Computed values

rVV10 predicts that a neutral Hg vacancy in HgCa2I4 (space group R-3m, #166) (supercell size: 28 atoms, reference: pure elements) has a ΔE_f of 0.0 eV.
HSE06 predicts that a neutral Ca vacancy (7-fold site) in Ca4Cu (space group P-1) (30-atom cell, Cu-rich) (remark: doubtful: it includes the strain energy of another functional's geometry) has a ΔE_f of 1.1 eV.
PBEsol predicts that a neutral Ni vacancy (site 2 of 2) in CuNi2TeO6 (space group R3) (40-atom cell, from the pure elements) has a ΔE_f of 0.8 eV.
r2SCAN gives a neutral Pd-on-Ga antisite in Ga2Cu3Pd3 (space group Pmmm, #47) (supercell size: 32 atoms, reference: pure elements) a ΔE_f of 0.7 eV.
LDA gives a neutral Mg vacancy (site 4 of 4) in Mg7In4Sn (space group P-3m1) (48-atom cell, from the pure elements) (remark: doubtful: it includes the strain energy of another functional's geometry) a ΔE_f of 1.1 eV.
r2SCAN predicts that a neutral Si vacancy in Al3FeZr3Si2 (space group P31m, #157) (supercell size: 27 atoms, reference: pure elements) has a ΔE_f of 2.4 eV.
SG4 predicts that a neutral Mg vacancy (site 1 of 3) in CaMg5Se6 (space group C2/m) (36-atom cell, from the pure elements) (remark: doubtful: it includes the strain energy of another functional's geometry) has a ΔE_f of 4.5 eV.
HSE06 gives a neutral C vacancy (site 2 of 2) in Si8C7Ge (space group F-43m, #216) (supercell size: 64 atoms, reference: pure elements) (remark: doubtful: it includes the strain energy of another functional's geometry) a ΔE_f of 5.2 eV.